Within a collision-limit estimate on PBE0-D3(BJ), the gas-phase reaction BH2I → BHI + H (remark: not checked against measurements) is found to have a log10(k∞,max/s⁻¹) at 200 °C of -29.0, a log10(k∞,max/s⁻¹) at 300 °C of -21.0 and a log10(k∞,max/s⁻¹) at 400 °C of -15.3.
An O atom (bonded to 3 Ga at 1.83 to 1.92 Å) in amorphous form of Ga2O3 (defect-free, quenched sample 1) was studied in HSE06 on r²SCAN geometries (remark: such values missed their lab check; a learned potential made the glass), where its nuclear quadrupole coupling constant C_Q of ¹⁷O equals 5.63 MHz.
an O dangling bond (backed by one Si) near the interface of amorphous SiO2 on monolayer MoS2 (0.5 Å into the amorphous SiO2 from interface 1) was studied in TASK (remark: one site in one model; a metastable level in HSE06; includes a wider rearrangement of the stack; not converged with the cell's size; the same calculation in HSE06 missed its lab check), where its ε(+1/0) − E_VBM (monolayer MoS2) equals 0.43 eV and its ε(0/-1) − E_VBM (monolayer MoS2) equals 0.17 eV.
the gas-phase dissociative ionization e⁻ + Ir(Me-amd)(CO) → Ir(Me-amd) + CO⁺ + 2 e⁻ (Me-amd: N,N'-dimethylacetamidinato) was studied in ωB97M-V//ωB97X-D3(BJ) (remark: not checked against measurements), where its thermochemical reaction threshold ΔE(0 K) equals 17.22 eV.
Within r²SCAN, F bound to the Al vacancy in niobium trialuminide (NbAl3) (I4/mmm, No. 139) (the lowest of the inequivalent Al sites, F next to 1 Al and 2 Nb) is found to have a partial charge on fluorine from Bader analysis of -0.93 e and a Bader atomic volume of fluorine of 10.6 Å3.
Within r²SCAN+rVV10, the reaction W(CO)6 → W(CO)5* + CO on amorphous Si3N4 with 4.3 NH2 and 4.3 NH per nm² (1.16 nm² cell) (remark: this method missed its lab check on barriers; its edge-sharing tetrahedra may be unusually reactive; one patch of a glass that a learned potential made; the slab has a lower form) is found to have an activation barrier from the adsorbed state of 1.28 eV and an energy of the transition state with respect to the separated reactants of 0.70 eV.
Si (Fd-3m) (in tension along [221], other stresses relaxed) was studied in r²SCAN (remark: not checked against measurements), where its ε_eng at peak tensile stress equals 22.5 %.
Within rev-vdW-DF2, CH2CHCH2 adsorbed on Co/Si-terminated CoSi(100) (remark: this method missed its lab check) is found to have a formation energy referenced to gas-phase CH4 and H2 of 1.83 eV.
the gas-phase reaction SiCl3(CH2CH2CH3) + cyclo[OSiH2OSiH2] → SiCl2(CH2CH2CH3)(OSiH2OSiH2Cl) (second reactant: a molecular model of a siloxane ring of two Si; surface modeled: silica) was studied in ωB97X-D3(BJ), where its distance in the product between the formerly bonded Si and Cl atoms equals 3.94 Å, its BO_Mayer(Si–Cl) of the broken bond in the product equals 0.00, its Si-O distance in the product (new bond) equals 1.62 Å, its MBO(Si–O) for the new bond in the product equals 1.20, its Si-Cl distance in the product (new bond) equals 2.05 Å and its MBO(Si–Cl) for the new bond in the product equals 1.12.
F/NiSi(111) adlayer system with atomic F on the mixed Ni/Si termination (1.16 nm² cell) was studied in RPBE//rev-vdW-DF2 (remark: not checked against measurements; the surface itself rearranges; at best metastable in rev-vdW-DF2; lies above a mixture of thinner and denser layers in rev-vdW-DF2; may be far too high, as forms that rebuild the surface were set aside), where its E_form per adsorbate (mean, 13.0 nm⁻², F2(g) reference) equals -3.39 eV.
Within r²SCAN+rVV10, an unsupported (11-20) nanosheet of 10 cation layers taken from the wurtzite polymorph of GaN (P6_3mc) (with 3 H2O taken up on each face per 29 Å² cell) (remark: not checked against measurements; some molecules are loosely bound and turn easily; sensitive to the arrangement of H) is found to have an average cation Bader charge in cation layer 7 (counted from the surface with the higher vacuum level) of 1.62 e, an average cation Bader charge in cation layer 8 (counted from the surface with the higher vacuum level) of 1.62 e, an average cation Bader charge in cation layer 9 (counted from the surface with the higher vacuum level) of 1.66 e and an average cation Bader charge in cation layer 10 (counted from the surface with the higher vacuum level) of 1.78 e.
the reaction SiF3CH3* → SiF2CH3* + F* on Si-terminated tetragonal MoSi2(112) precovered with 14.5 F per nm² (1.24 nm² cell) was studied in harmonic transition-state theory on rev-vdW-DF2 (remark: this method missed its lab check on clean surfaces' barriers; the surface itself rearranges; the layer rearranges into a higher form than its reference, and a lower one may exist; an adsorbed state may be short-lived; the layer has a lower arrangement that the search missed; counts from the reactant's rearranged layer; the top may be too high, as its layer is in a higher form than the reactant's; may include a further rebuilding of the surface), where its log10 kb (s⁻¹ per site, unit coverages) at 300 °C equals 3.0.
Within transition-state theory on rev-vdW-DF2//r²SCAN+rVV10 (no better than guessing on published processes), the initial uptake of MoCl5 after the inhibitor acetylacetone (enol) (100 Pa; a full layer wherever it stays) on bare Cu(111) versus amorphous SiO2 with 4.1 OH per nm² (precursor at 10 Pa) (remark: this method missed its lab check on sticking probabilities; first steps on ideal surfaces, not a film's selectivity; one patch of a glass that a learned potential made; the slab has a lower form; this approach missed its lab check on selectivity; uptake on Cu(111) may be too high; uptake on SiO2 may be too low) is found to have a log10(R_Cu(111)/R_SiO2) for uptake at 250 °C of 2.0, a log10(R_Cu(111)/R_SiO2) for uptake at 400 °C of 2.5 and a log10(R_Cu(111)/R_SiO2) for uptake at 550 °C of 1.9.
the gas-phase dissociative electron attachment e⁻ + AlH3(NEtMe2) → AlH2(NEtMe2)⁻ + H was studied in ωB97M-V//ωB97X-D3(BJ) (remark: not checked against measurements), where its thermochemical reaction threshold ΔE(0 K) equals 3.46 eV.
Within r²SCAN, the O2 interstitial in amorphous In-Ga oxide with a cation ratio of In:Ga = 1:1 (charge -1, as a superoxide ion, with O bonded to In at 2.20 Å, and O bonded to In at 2.20 Å) (remark: a learned potential made the glass) is found to have a length of the O-O bond of 1.311 Å, a wavenumber of the highest harmonic normal mode of the defect in a frozen host of 1236 cm⁻¹ and a mean q_Bader of that O of -0.39 e.
Within r²SCAN, an O atom (bonded to 2 In, 1 Ga and 1 Zn; 3.79 Å from the defect) at interstitial H (charge -1; as a hydroxyl; nearest metals Zn at 2.4 Å, Ga at 2.5 Å, In at 2.7 Å, In at 2.7 Å and In at 2.7 Å) in In-Ga-Zn oxide (amorphous, 2:1:3 metal atomic ratio) (remark: not checked against measurements; a learned potential made the glass; metals trap two of the electrons, and in HSE06 such forms are almost never as stable as charge +1; includes a lasting rearrangement of the glass; without the cell's charged background, about 0.2 eV higher per unit of positive charge; with the core hole its sign may differ) is found to have an initial-state oxygen 1s core-electron binding energy minus its mean value in the film without defects of 0.11 eV and a change in the atom's initial-state O 1s binding energy on introducing the defect of 0.09 eV.
Within ωB97M-V//ωB97X-D3(BJ), the electron-induced heterolytic cleavage AsHBr2 → AsBr2⁺ + H⁻ in the gas phase (remark: not checked against measurements) is found to have a thermochemical reaction threshold ΔE(0 K) of 10.38 eV.
the aqueous cleavage of the Si-Br bond of Si(SiH3)3-Br (a cluster model of silicon after a halogen's etch) by acid hydrolysis with H3O⁺ (3 further explicit waters, etchant at 1 mol/L, associative path) was studied in ωB97M-V/SMD//B3LYP-D4 (remark: this method missed its lab check; no saddle was found, so a constrained structure stands in for it; probably too high, as the hydronium must stay beside the bond), where its Gibbs energy of activation Δ‡G for TS1 measured from the isolated reactants (formation of the Si-O bond, 25 °C) equals 61.0 kJ/mol and its ΔG(TS2, Si–Br cleavage + H transfer) vs. separated reactants at 25 °C equals 90.1 kJ/mol.
A C atom (bonded to 3 H and C; C-C 1.48 Å) of intact adsorbed acetone on dried amorphous SiO2, with strained, exposed Si and 1.4 free OH per nm² (coverage 0.69 per nm²) was studied in r²SCAN on r²SCAN+rVV10 geometries (remark: one small patch, and a learned potential made the glass; the surface is metastable, as it has a lower form; at best metastable, as a reacted form is lower; less sure, as electrons probably drifted into a level that the hole pulls down), where its Q_Bader of C (final state, incl. core-hole charge) equals -1.10 e and its screening electrons gained by the adsorbate with the core hole (Bader count, which overstates charge transfer) equals 0.12.
Within ωB97X-D3(BJ), gaseous GeCl2(thf)⁺ (doublet, cation of: dichloro(tetrahydrofuran)germanium) is found to have a ZPVE of 3.345 eV.
the reaction Ir(EtCp)* + H* → Ir* + EtCpH* on Al/Ir-terminated IrAl(110) (EtCpH: 1-ethylcyclopentadiene) was studied in harmonic transition-state theory on rev-vdW-DF2 (remark: this method missed its lab check on barriers; a much lower path may exist; DFT didn't follow the whole path), where its log10 of the forward reaction rate per site in s⁻¹ at unit coverages and 200 °C equals -10.2, its log10 of the forward reaction rate per site in s⁻¹ at unit coverages and 300 °C equals -6.4, its log10 of the forward reaction rate per site in s⁻¹ at unit coverages and 400 °C equals -3.7 and its log10 kb (s⁻¹ per site, unit coverages) at 300 °C equals 5.4.
Within DLPNO-CCSD(T)/CBS//B3LYP-D4 plus ωB97M-V/SMD solvation with no outer waters and a literature proton hydration energy, the reaction [In(H2PO4)(H2O)5]²⁺ ⇌ [In(HPO4)(H2O)5]⁺ + H⁺ in aqueous solution (ligand, in any protonation state: phosphate) (remark: the same calculation in ωB97M-V/SMD missed its lab check; the method's mean absolute error on like measurements is 4.4 log units) is found to have an acidity constant pK_a at 25 °C of 1.1.
A Si atom (bonded to 3 Ru of the surface) of intact adsorbed SiH3 on bare Ru(0001) slab (coverage 0.99 per nm²) was studied in PBEsol ΔSCF on r²SCAN+rVV10 geometries (remark: not checked against measurements; at best metastable, as a reacted form is lower), where its Si 2p3/2 CLS relative to Si coordinated to 4 H in an isolated SiH4 molecule, with the pre-adsorption surface work function added equals -2.66 eV.
Within r²SCAN, a Mo_Si center in hafnon (hafnium orthosilicate) is found to have a nearest-neighbour Mo–O distance, charge state -1 of 1.92 Å, a displacement of Mo from the lattice site in charge state -1 of 0.00 Å, a nearest-neighbour Mo–O distance, charge state -3 of 1.93 Å, a displacement of Mo from the lattice site in charge state -3 of 0.67 Å, a nearest-neighbour Mo–O distance, charge state -4 of 1.91 Å and a displacement of Mo from the lattice site in charge state -4 of 0.53 Å.